Crystal; Case; Functional; Remark; C_Q(¹⁷O) [MHz]; Asymmetry parameter η of the electric field gradient tensor
low-density a-InGaZnO4 (ρ = 4.75 g/cm³); O atom (bonded to 1 In, 1 Ga and 1 Zn at 1.86 to 2.08 Å), pristine, quenched model 4; r²SCAN; "such values missed their lab check; a learned potential made the glass"; 4.86; 0.40